DFT results

[RPBE//rev-vdW-DF2] HCHO on Ru(0001) with 1.3 hfac nm⁻² preadsorbed, 1.59 nm² cell, hfac: hexafluoroacetylacetonate (remark: the same calculation in rev-vdW-DF2 missed its lab check on clean surfaces; the clean surface's cell may differ in width): change in adsorption energy from the clean surface (positive if weaker) = 0.01 eV
[rev-vdW-DF2] SiH3N(CH3)2 adsorbed on Si-terminated Mo3Si(110) precovered with 8.9 Cl per nm², 1.35 nm² cell (remark: this method missed its lab check on clean surfaces; it binds differently on the clean surface): change in adsorption energy from the clean surface (positive if weaker) = 1.83 eV
[optB88-vdW//rev-vdW-DF2] HCO on C6H6/Mo(110) at a precoverage of 1.7 C6H6/nm², 1.75 nm² cell (remark: the same calculation in rev-vdW-DF2 missed its lab check on clean surfaces; the clean surface's cell may differ in width): change in adsorption energy from the clean surface (positive if weaker) = -0.02 eV
[r2SCAN+rVV10//rev-vdW-DF2] atomic O adsorbed on Ir(111) precovered with 1.9 (Cp) per nm², 1.61 nm² cell (remark: the same calculation in rev-vdW-DF2 missed its lab check on clean surfaces; the layer has a lower arrangement that the search missed; the clean surface's cell may differ in width): change in adsorption energy from the clean surface (positive if weaker) = -0.01 eV
[rev-vdW-DF2] AlH(CH3)2 on Al/Co-terminated CoAl(110) in the presence of preadsorbed chlorine (6.6 × 10¹⁴ atoms/cm²), 0.91 nm² cell (remark: this method missed its lab check on clean surfaces; an adsorbed state may be short-lived; it may split as it lands): change in adsorption energy from the clean surface (positive if weaker) = 0.58 eV
[optB88-vdW//rev-vdW-DF2] SiH3SiH2SiH2 on Si-precovered (13.4 nm⁻²) Ni-terminated δ-Ni2Si(100), b<a<c, 1.05 nm² cell (remark: the same calculation in rev-vdW-DF2 missed its lab check on clean surfaces; the surface itself rearranges; an adsorbate has partly split): change in adsorption energy from the clean surface (positive if weaker) = 2.17 eV
[optB88-vdW//rev-vdW-DF2] Ni(dmap)2 adsorbed on Al/Ni-terminated NiAl(110) precovered with 4.9 C2H5 per nm², 1.64 nm² cell, dmap: 1-dimethylamino-2-propoxide (remark: the same calculation in rev-vdW-DF2 missed its lab check on clean surfaces; it binds differently on the clean surface): change in adsorption energy from the clean surface (positive if weaker) = 1.23 eV
[optB88-vdW//rev-vdW-DF2] Rh(C2H4)2(acac) on Rh(211) with 7.9 O atoms nm⁻² preadsorbed, 1.78 nm² cell, acac: acetylacetonate (remark: the same calculation in rev-vdW-DF2 missed its lab check on clean surfaces; the surface itself rearranges; it binds differently on the clean surface): change in adsorption energy from the clean surface (positive if weaker) = 0.78 eV
[r2SCAN+rVV10//rev-vdW-DF2] TiCpCl3 adsorbed on Si-terminated C54-TiSi2(111) precovered with 17.6 Ti per nm², 1.36 nm² cell (remark: the same calculation in rev-vdW-DF2 missed its lab check on clean surfaces; the program warned about an electronic state; an adsorbed state may be short-lived; it may split as it lands; it binds differently on the clean surface): change in adsorption energy from the clean surface (positive if weaker) = -4.07 eV
[optB88-vdW//rev-vdW-DF2] Al(CH3CH(CH2)CH3)3 adsorbed on Al-terminated RuAl(100) precovered with 13.6 O per nm², 1.61 nm² cell (remark: the same calculation in rev-vdW-DF2 missed its lab check on clean surfaces; the surface itself rearranges; the layer rearranges into a lower form than its reference; an adsorbed state may be short-lived; the search may have missed a lower arrangement of the layer; may include a further rebuilding of the surface; the clean surface was searched harder than the layer; it binds differently on the clean surface): change in adsorption energy from the clean surface (positive if weaker) = -0.09 eV
[rev-vdW-DF2] Ni(CH2CHCH2)Cp adsorbed on Ni/Si-terminated NiSi(111) precovered with 4.3 I per nm², 1.16 nm² cell (remark: this method missed its lab check on clean surfaces; it binds differently on the clean surface): change in adsorption energy from the clean surface (positive if weaker) = 1.08 eV
[r2SCAN+rVV10//rev-vdW-DF2] TiBr4 on Al3Ti(110) with Al termination and an H precoverage of 17.1 per nm², 1.4 nm² cell (remark: the same calculation in rev-vdW-DF2 missed its lab check on clean surfaces; may include the slab's own magnetism; the program warned about an electronic state; the search may have missed a lower arrangement of the layer; it binds differently on the clean surface): change in adsorption energy from the clean surface (positive if weaker) = 0.83 eV
[optB88-vdW//rev-vdW-DF2] AlH3(N(CH3)3) adsorbed on Al/Rh-terminated RhAl(110) precovered with 15.8 Al per nm², 1.01 nm² cell (remark: the same calculation in rev-vdW-DF2 missed its lab check on clean surfaces; the surface itself rearranges; an adsorbed state may be short-lived; it may split as it lands): change in adsorption energy from the clean surface (positive if weaker) = 1.65 eV
[optB88-vdW//rev-vdW-DF2] adsorbed SiH3SiH2 on a CoSi(100) surface terminated by cobalt and silicon and already carrying 2.6 acetylacetonate ligands per square nanometer, 1.56 nm² cell, acac: acetylacetonate (remark: the same calculation in rev-vdW-DF2 missed its lab check on clean surfaces; the clean surface's cell may differ in width): change in adsorption energy from the clean surface (positive if weaker) = 1.48 eV
[optB88-vdW//rev-vdW-DF2] SiH3N(CH3)2* on CO-precovered Si-terminated t-MoSi2(112) (8.1 CO per nm²), 1.24 nm² cell (remark: the same calculation in rev-vdW-DF2 missed its lab check on clean surfaces; the surface itself rearranges; the layer rearranges into a lower form than its reference; the layer has a lower arrangement that the search missed; may include a further rebuilding of the surface; it binds differently on the clean surface): change in adsorption energy from the clean surface (positive if weaker) = 0.75 eV
[r2SCAN+rVV10//rev-vdW-DF2] SiH3CH3 on O-precovered (13.4 O/nm²) Ru/Si-terminated CsCl-type RuSi(110), 0.97 nm² cell (remark: the same calculation in rev-vdW-DF2 missed its lab check on clean surfaces; the surface itself rearranges; the layer rearranges into a lower form than its reference; it may split as it lands; may include a further rebuilding of the surface; it binds differently on the clean surface): change in adsorption energy from the clean surface (positive if weaker) = 1.53 eV